Computed values

| compound | symmetry | case | functional | remark | result | observed |
|---|---|---|---|---|---|---|
| perovskite lanthanum titanium trioxide | Pnma, #62 | - | PBEsol+DMFT | - | calculated bandgap 0.00 eV | band gap 0.2 eV (orthorhombic perovskite, Pbnm) |
| AuGaSe2 | P42/m | (101) surface, 4.4 Å film | HSE06 | - | surface energy 0.24 J m⁻² | - |
| MoCoGa | I4mm, #107 | - | vdW-DF2 | doubtful: it includes the strain energy of another functional's geometry | formation energy per atom 0.08 eV/atom | - |
| BaRhB | P4/nmm | (100) surface, 9.7 Å film | PBEsol | doubtful | near-Fermi-level density of states (DOS, window half-width ≈ 0.2 eV) 0.754 states/eV per atom | - |
| HfZr4Zn3 | P4/mmm | V substituting for Zr (next to 4 Hf, 4 Zn and 4 Zr), 1 in 16 | PET-OMat-S (machine-learned potential) | - | ΔE_sub 0.99 eV | - |
| ReSTe | F-43m | Ge substituting for Re, 1 in 16 | HSE06 | doubtful: the moment doesn't fit the electron count, so bands are partly filled on this k-mesh | calculated widest band gap in the vicinity of the Fermi level 0.381 eV; calculated occupied-unoccupied gap 0.000 eV; total magnetization of the cell 1.75 μB; maximum local spin moment 0.623 μB | - |
| RbK2H2F | I4/mmm, #139 | - | mBJ | - | calculated widest band gap in the vicinity of the Fermi level 6.746 eV; calculated occupied-unoccupied gap 6.746 eV | - |
| NbSeSI2 | P-1, #2 | free-standing 2D crystal, 1 monolayer | mTASK | - | electron affinity (EA) 3.25 eV | - |
| Hf4SnSe9Te | Cm, #8 | - | r²SCAN+D3(BJ) | - | V/N 26.2 Å³/atom | - |
| stannite Cu2HgSiTe4 | I-42m, #121 | - | HSE06 | - | calculated widest band gap in the vicinity of the Fermi level 0.936 eV; calculated occupied-unoccupied gap 0.936 eV | - |
| SrRh6SbAs3 | P-6m2, #187 | neutral As antisite on the Rh site (4-fold site), 33-atom supercell | r2SCAN | - | near-Fermi-level density of states (DOS, window half-width ≈ 0.4 eV) 0.482 states/eV per atom | - |
| Cs2Sb2Al2O7 | P-3m1 | - | r2SCAN | - | lattice constant a 5.725 Å; unit-cell edge length c 8.955 Å | - |
| Zr5Sn3Si | P6_3/mcm, #193 | neutral Sn antisite on the Si site, 36-site supercell, all Δμ = 0 relative to the elemental phases | HSE06 | doubtful: it includes the strain energy of another functional's geometry | E_form 1.28 eV | - |
| La2Os4Ga3CuC2 | I4mm, #107 | - | r2SCAN | doubtful: the cell and its end members may not have kept one structure | alloy formation enthalpy from the P4/mmm parent compounds LaOs2Ga2C and LaOs2Cu2C -57.63 meV/atom | - |
| RbMgBiCl6 | P312 | neutral Cl vacancy, 27-atom cell | M08-SO | - | calculated occupied-unoccupied gap 3.888 eV; total magnetization of the cell 1 μB; maximum local spin moment 0.485 μB | - |
| CrPS3Te | - | Co atom occupying a Cr lattice site in a sheet, 1-in-6 replacement | r2SCAN | - | ionization energy 5.97 eV | - |
| NbIr3 | Pm-3m, #221 | Pd atom occupying an Ir lattice site, 1-in-24 replacement | PBEsol | - | near-Fermi-level density of states (DOS, window half-width ≈ 0.4 eV) 0.424 states/eV per atom | - |
| ZrTi3Sb2P2 | P3m1 | - | MS-PBEl | - | near-Fermi-level density of states (DOS, window half-width ≈ 0.4 eV) 0.409 states/eV per atom | - |
| Mg3Zn5S7Se | P3m1, #156 | Cd atom occupying a Zn lattice site (site 5 of 5), 1-in-15 replacement | r2SCAN | - | ΔE_sub 0.35 eV | - |
| CdHg2SeTe2 | Cmc2_1, #36 | - | PBEsol | - | K0 44 GPa | - |
| YZrBi | I4/mmm, #139 | (100) surface, 8.5 Å thin film | PBEsol | - | surface energy 1.37 J m⁻² | - |
| V2O5 | Cc | neutral H interstitial, 28-atom cell | WC | - | total magnetization of the cell 0.925 μB; maximum local spin moment 0.334 μB | - |
| Pd4Ag3 | I4/mmm | (101) surface, 8.3 Å film | HSE06 | - | near-Fermi-level density of states (DOS, window half-width ≈ 0.2 eV) 0.403 states/eV per atom | - |
| KPdH | Cmcm, #63 | (100) surface, 5.4 Å thin film | r²SCAN+SOC | - | ionization energy 2.83 eV | - |
| Cs5CuAs2 | R-3m, #166 | (10-10) surface, 7.1 Å thin film | HSE12s | doubtful: it includes the strain energy of another functional's geometry | surface energy 0.19 J m⁻² | - |
| Mn2ZnC | R-3m, #166 | (11-20) surface, 4.2 Å thin film | PET-OMat-S (machine-learned potential) | - | surface energy 2.03 J m⁻² | - |
| Sr2Pt6BP | R-3m, #166 | neutral Sr vacancy, 30-atom supercell | PBEsol | - | near-Fermi-level density of states (DOS, window half-width ≈ 0.4 eV) 0.333 states/eV per atom | - |
| VMoRu6 | Amm2, #38 | - | vdW-DF3-opt2 | - | near-Fermi-level density of states (DOS, window half-width ≈ 0.4 eV) 1.120 states/eV per atom | - |
| InAl5N5As | P3m1, #156 | neutral N vacancy (site 2 of 5), 36-atom supercell | PBEsol | - | near-Fermi-level density of states (DOS, window half-width ≈ 0.4 eV) 0.217 states/eV per atom | - |
| Cu3AsS4 | Pmn21 | Sb substituting for Cu (site 1 of 2), 1 in 12 | HSE06 | - | ΔE_sub 1.92 eV | - |
| CaCoNiSi2 | I-4m2, #119 | (100) surface, 5.8 Å thin film | HSE06 | - | calculated bandgap 0.00 eV | - |
| In8As5Sb3 | Pm, #6 | Ti atom occupying an In lattice site (site 8 of 8), 1-in-16 replacement | LDA | doubtful: it includes the strain energy of another functional's geometry | ΔE_sub 0.50 eV | - |